Calculated properties

Compound; System; Theory; Remark; Removal energy at the easiest site found, with any ligands taken from the surface [eV]
rearranged form of hydroxylated hexagonal La2O3(0001), with OH, after adsorbing 1.7 HF per nm²; removal of one surface atom as H2O(g), 1.20 nm² cell; r2SCAN+rVV10; "not checked against measurements; a rebuilt layer, which a real surface needn't reach; an upper bound"; 1.16
I adsorbed on clean Ir(111), coverage 7.9 nm⁻²; removal of one surface atom as IrI(g), 0.76 nm² surface cell; r2SCAN+rVV10; "not checked against measurements; an upper bound"; 6.63
Br adsorbed on clean Al(111), coverage 14.5 nm⁻²; removal of one surface atom as AlBr(g), 0.83 nm² surface cell; r2SCAN+rVV10; "not checked against measurements; a rebuilt layer, which a real surface needn't reach; an upper bound"; 1.79
surface obtained from bare rutile TiO2(110) by removing 3.5 O per nm² and incorporating 2 Br for every O lost; removal of one surface atom as TiBr4(g), 1.15 nm² surface cell; HSE06//r2SCAN+rVV10; "not checked against measurements; an upper bound; sensitive to the slab's thickness"; 0.86
surface formed by adsorbing HBr on bare MgO(100) at an areal density of 2.8 nm⁻²; removal of one surface atom as H2O(g), 1.41 nm² surface cell; rev-vdW-DF2//r2SCAN+rVV10; "not checked against measurements; a rebuilt layer, which a real surface needn't reach; an upper bound"; 1.83
O adsorbed on clean Ru(0001), coverage 5.3 nm⁻²; removal of one surface atom as RuO4(g), 0.76 nm² surface cell; RPBE//r2SCAN+rVV10; "not checked against measurements; an upper bound"; 7.78
HF-treated amorphous HfO2 with 5.0 HF/nm² adsorbed on a surface that started with 6.7 OH/nm²; removal of one surface atom as HfF4(g), 1.20 nm² surface cell; RPBE//r2SCAN+rVV10; "not checked against measurements; a rebuilt layer, which a real surface needn't reach; an upper bound; one patch of a glass that a learned potential made"; 1.53
HF-modified GaN(0001) (1.9 HF adsorbed per nm², top Ga initially 75% OH-capped and 25% H2O-capped); removal of one surface atom as NH3(g), 1.05 nm² surface cell; RPBE//r2SCAN+rVV10; "not checked against measurements; an upper bound; the polar slab has an unscreened field; the starting surface has a lower form"; 1.51
initially bare TiN(100), after adsorbing 5.6 Br per nm²; removal of one surface atom as TiBr4(g), 0.71 nm² cell; r2SCAN+rVV10; "not checked against measurements; an upper bound"; 5.50
initially bare wurtzite ZnO(10-10), after replacing 6.0 O per nm² by 2 Br each; removal of one surface atom as ZnBr2(g), 1.34 nm² cell; HSE06//r2SCAN+rVV10; "not checked against measurements; an upper bound"; 0.52
initially bare Ni(111), after adsorbing 1.6 S per nm²; removal of one surface atom as Ni(g), 0.62 nm² cell; rev-vdW-DF2//r2SCAN+rVV10; "not checked against measurements; an upper bound; its electronic state is in doubt"; 5.80
HBr-adsorbed Si(100) (θ = 5.1 HBr/nm², clean starting surface: p(2×2), buckled dimers); removal of one surface atom as SiHBr(g), 1.18 nm² surface cell; r2SCAN+rVV10; "not checked against measurements; a rebuilt layer, which a real surface needn't reach; an upper bound"; 4.19
O adsorbed on clean Cu(111), coverage 9.1 nm⁻²; removal of one surface atom as CuO(g), 0.66 nm² surface cell; rev-vdW-DF2//r2SCAN+rVV10; "not checked against measurements; a rebuilt layer, which a real surface needn't reach; an upper bound"; 4.77
Cl adsorbed on clean Pt(111), coverage 7.5 nm⁻²; removal of one surface atom as PtCl2(g), 0.80 nm² surface cell; RPBE//r2SCAN+rVV10; "not checked against measurements; an upper bound"; 1.58
Ge(100) slab with Cl surface coverage of 4.7 atoms per square nanometre, built from the bare p(2×2) surface with buckled dimers; removal of one surface atom as GeCl2(g), 1.28 nm² surface cell; RPBE//r2SCAN+rVV10; "not checked against measurements; an upper bound"; 1.90
Si0.5Ge0.5(100)-(2×1), one H on each dimer atom, with 4.9 H nm⁻² subsequently substituted by I; removal of one surface atom as GeI(g), 1.23 nm² surface cell; r2SCAN+rVV10; "not checked against measurements; an upper bound; one random arrangement of the alloy"; 4.89
F-adsorbed RuAl(110) (θ = 16.0 F/nm², initially adsorbate-free surface); removal of one surface atom as RuF5(g), 1.00 nm² surface cell; r2SCAN+rVV10; "not checked against measurements; a rebuilt layer, which a real surface needn't reach; an upper bound; r2SCAN+rVV10's magnetism here may be an artefact"; 12.09
surface formed by adsorbing HCl on bare InP(110) at an areal density of 6.1 nm⁻²; removal of one surface atom as InCl3(g), 1.47 nm² surface cell; r2SCAN+rVV10; "not checked against measurements; a rebuilt layer, which a real surface needn't reach; an upper bound"; 3.60
fluorinated bixbyite In2O3(111), with 3.4 bridging F per nm², after replacing 1.1 O per nm² by 2 F each; removal of one surface atom as InF3(g), 1.78 nm² cell; RPBE//r2SCAN+rVV10; "not checked against measurements; an upper bound"; 3.34
HF adsorbed at 1.0 nm⁻² on hydroxylated bixbyite Y2O3(111) bearing 3.1 bridge-bonded OH per nm²; removal of one surface atom as H2O(g), 1.94 nm² surface cell; rev-vdW-DF2//r2SCAN+rVV10; "not checked against measurements; an upper bound"; 1.45
monolayer MoS2 with 0.7 S atoms per nm² each replaced by 2 O; removal of one surface atom as SO(g), 1.40 nm² surface cell; HSE06//r2SCAN+rVV10; "not checked against measurements; an upper bound"; 3.49
rearranged form of amorphous Si3N4 with NH2 and NH, after adsorbing 1.7 HCl per nm²; removal of one surface atom as NH3(g), 1.16 nm² cell; rev-vdW-DF2//r2SCAN+rVV10; "not checked against measurements; a rebuilt layer, which a real surface needn't reach; an upper bound; one patch of a glass that a learned potential made"; 2.56
SiO2(101) (α-cristobalite, 4.9 single silanols per nm² as prepared) after adsorption of HF to a coverage of 3.7 per nm²; removal of one surface atom as H2O(g), 1.63 nm² surface cell; RPBE//r2SCAN+rVV10; "not checked against measurements; an upper bound"; 0.38
AlN(10-10), with one F on each top Al and one H on each top N, after adsorbing 1.1 HF per nm²; removal of one surface atom as NH3(g), 0.93 nm² cell; RPBE//r2SCAN+rVV10; "not checked against measurements; an upper bound"; 1.72